formula	symmetry	theory	electron effective mass [mₑ]
trigonal SeTeZn2	P3m1	GAM	0.08